First-principles data

With rVV10, we obtain for Zr3Se4TeS in No. 8 a lowest zone-center optical phonon frequency (negative if imaginary) of 61.57 cm^-1.
With PBEsol, we obtain for Lu2Si2O7 in No. 12 (at 12 GPa) an ε(0) of 9.2.
With vdW-DF3-opt2, we obtain for CuAgBi in No. 186 (on the lattice of CuInBi) a near-Fermi-level density of states (DOS, window half-width ≈ 0.2 eV) of 0.454 states/eV per atom.
With MACE-MPA-0 (machine-learned potential), we obtain for Cr5Pb in No. 65 (on the lattice of V5Pb) (remark: without LO-TO splitting) a maximum zone-center phonon frequency (no LO-TO splitting) of 227 cm^-1.